DFT results

| formula | system | theory | result |
|---|---|---|---|
| intermediate in the aqueous oxidation of the Si-Si bond of SiF-Si at a corner of a ten-atom cage cut from silicon and capped with H, as on a (111) face (a cluster model of silicon) by peracetic acid | 3 further explicit waters, etchant at 1 mol/L, multistep oxidation; at this point: adduct | B3LYP-D4/C-PCM | Si–Si distance to the leaving group 2.435 angstrom; Si–O distance to the incoming group 2.041 angstrom; angle subtended at the central atom by the added group and the leaving group 168 deg |
| intermediate in the aqueous oxidation of the Si-Si bond of Si(SiH3)F2-SiH3 (a cluster model of silicon) by H2O2 with H3O⁺ | 3 further explicit waters, etchant at 1 mol/L, its parts already together, multistep oxidation; at this point: adduct | B3LYP-D4/C-PCM | Si–Si distance to the leaving group 2.354 angstrom; Si–O distance to the incoming group 1.882 angstrom; angle subtended at the central atom by the added group and the leaving group 93 deg |
| the first transition state in the aqueous cleavage of the Si-Si bond of Si(OH)3-SiH3 (a cluster model of silicon) by HF2⁻ | 2 further explicit waters, etchant at 1 mol/L, associative path; at this point: Si-F forms | B3LYP-D4/C-PCM | Si–Si distance to the leaving group 2.331 angstrom; modulus of the imaginary frequency ωi 119 cm⁻¹; length of the forming Si–F bond 2.230 angstrom; angle between the incoming and leaving groups at the reaction center 75 deg |
| the second intermediate in the aqueous cleavage of the Si-Si bond of SiH(OSiH3)(SiH3)-SiH3 (a cluster model of silicon's native oxide) by water | 3 further explicit waters, in pure water, associative path; at this point: adduct | B3LYP-D4/C-PCM | Si–Si distance to the leaving group 2.359 angstrom |
| the second transition state in the aqueous oxidation of the Si-Si bond of SiF3-Si(SiH3)3 (a cluster model of silicon) by peracetic acid | 3 further explicit waters, etchant at 1 mol/L, multistep oxidation; at this point: Si-O forms, Si-Si breaks, O-O breaks and H transfer | B3LYP-D4/C-PCM | Si–Si distance to the leaving group 2.426 angstrom; modulus of the imaginary frequency ωi 442 cm⁻¹ |
| first transition state in the aqueous cleavage of the Si-Si bond of Si(SiH3)2(OH)-SiH3 (a cluster model of silicon) by water (helped by HF) | 3 further explicit waters, etchant at 1 mol/L, associative path; at this point: Si-O forms and H transfer | B3LYP-D4/C-PCM | Si–Si distance to the leaving group 2.424 angstrom; modulus of the imaginary frequency ωi 210 cm⁻¹; length of the forming Si–O bond 2.179 angstrom; angle between the incoming and leaving groups at the reaction center 176 deg |
| the first intermediate in the aqueous cleavage of the Si-Si bond of SiH(GeH3)2-SiH3 (a cluster model of SiGe) by OH⁻ | 3 further explicit waters, etchant at 1 mol/L, associative path; at this point: adduct | B3LYP-D4/C-PCM | Si–Si distance to the leaving group 2.331 angstrom; Si–O distance to the incoming group 1.782 angstrom; angle subtended at the central atom by the added group and the leaving group 103 deg |
| third transition state in the aqueous cleavage of the Si-Si bond of SiH2(OH)-Si(OH)3 (a cluster model of silicon) by F⁻ | 3 further explicit waters, etchant at 1 mol/L, associative path; at this point: 2 H transfers | B3LYP-D4/C-PCM | Si–Si distance to the leaving group 4.384 angstrom; modulus of the imaginary frequency ωi 1142 cm⁻¹ |